Simulation summary

DFT (PBEsol) gives the band of the rock of CH3 bonded to N (the highest in wavenumber of 3 such; 2 modes per cell) at the reacting site after the step Si-H* + HfCp(NMe2)3 → Si-Hf(C5H5)(NMe2)2* + HNMe2 on H-terminated Si(100)-(2×1) (one H per dimer atom) (lateral cell size 1.2 nm²) (remark: not checked against measurements; the product may have lower forms; rough, from few k-points) an infrared intensity per cell, sum of the two in-plane polarizations of 84 km/mol.